Calculated properties

Within transition-state theory on rev-vdW-DF2//r2SCAN+rVV10, the reaction AsH2* → AsH* + H* (decomposition of an adsorbed fragment; the group's H moves to a surface As atom that is three or more bonds from its site) at two bonded surface atoms (In-AsH2 and As-H) on otherwise clean InAs(110) (1.57 nm² cell) (remark: r2SCAN+rVV10 missed its lab check on barriers; a higher saddle may lie on the way; the surface rearranged as it relaxed) is found to have a log10 of the rate constant of crossing the barrier in s⁻¹ (400 °C) of 3.8, a log10 of the rate constant of crossing the barrier in s⁻¹ (550 °C) of 5.2 and a log10 of the rate constant of crossing the barrier in s⁻¹ (700 °C) of 6.2.
Within transition-state theory on HSE06-D3(BJ)//r2SCAN+rVV10, the reaction GeH2* → GeH* + H* (decomposition of an adsorbed fragment; the group's H moves to a surface Si atom that is two bonds from its site) bridging the two atoms of one dimer (Si and Si) on otherwise clean 2×1 surface of fully strained Si0.5Ge0.5(001) on Si, in-plane strain −2.0% (surface supercell of 2.36 nm²) (remark: r2SCAN+rVV10 missed its lab check on barriers; one random arrangement of the alloy; the path was followed in a higher electronic state) is found to have a log10 of the rate constant of crossing the barrier in s⁻¹ (400 °C) of 6.8.
The etch step (*N)2(*NH)Si(NH2) + HI(g) → (*N)2(*NH)SiI + NH3(g) (HI replacing NH2) on Si3N4(0001) (β phase) covered by NH2 at 6.0 per nm² and NH at 6.0 per nm² (cell area 1.50 nm²) was studied in transition-state theory on RPBE//r2SCAN+rVV10 (remark: r2SCAN+rVV10 missed its lab check on barriers; a higher saddle may lie on the way; the saddle covers only a later part of the step; the saddle may be that of another motion), where its log10 of the rate constant of crossing the barrier in s⁻¹ (from the adsorbed state, 25 °C) equals -17.5, its log10 of the rate constant of crossing the barrier in s⁻¹ (from the adsorbed state, 250 °C) equals -4.0 and its log10 of the rate constant of crossing the barrier in s⁻¹ (from the adsorbed state, 600 °C) equals 3.2.
Within transition-state theory on ωB97M-V//r2SCAN+rVV10, the reaction SiCl3* → SiCl2* + Cl* (further dissociation; following Si2Cl6 → SiCl3* + SiCl3*; the grafted Si is bonded to one O of the surface; SiCl3 = trichlorosilyl) on monoclinic-phase HfO2(-111) with no adsorbates (surface supercell of 1.31 nm²) (remark: not checked against measurements) is found to have a log10 of the rate constant of crossing the barrier in s⁻¹ (100 °C) of 0.8, a log10 of the rate constant of crossing the barrier in s⁻¹ (200 °C) of 3.2, a log10 of the rate constant of crossing the barrier in s⁻¹ (300 °C) of 4.7 and a log10 of the rate constant of crossing the barrier in s⁻¹ (400 °C) of 5.8.
Within transition-state theory on r2SCAN+rVV10, the reaction SiCl2* → SiCl* + Cl* (decomposition of an adsorbed fragment; the group's Cl moves to a surface Ge atom that is two bonds from its site) bridging the two atoms of one dimer (Ge and Ge) on clean Ge(001)-(2×1) apart from the reaction site (surface supercell of 2.56 nm²) (remark: this method missed its lab check on barriers) is found to have a log10 of the rate constant of crossing the barrier in s⁻¹ (300 °C) of 5.2, a log10 of the rate constant of crossing the barrier in s⁻¹ (400 °C) of 6.3 and a log10 of the rate constant of crossing the barrier in s⁻¹ (500 °C) of 7.1.
Within transition-state theory on r2SCAN+rVV10, the reaction O-AlMe2* + AcOH → O-AlMe(OAc)* + CH4 (co-reactant's ligand exchange; following O-H* + AlMe3 → O-AlMe2* + CH4; the grafted Al is bonded to one O and one OH of the surface) on α-cristobalite SiO2(101) with 4.9 single silanols per nm² (1.63 nm² cell) (remark: this method missed its lab check on barriers) is found to have a log10 of the rate constant of crossing the barrier in s⁻¹ (from the adsorbed state, 100 °C) of 10.0, a log10 of the rate constant of crossing the barrier in s⁻¹ (from the adsorbed state, 200 °C) of 10.8, a log10 of the rate constant of crossing the barrier in s⁻¹ (from the adsorbed state, 300 °C) of 11.2 and a log10 of the rate constant of crossing the barrier in s⁻¹ (from the adsorbed state, 400 °C) of 11.6.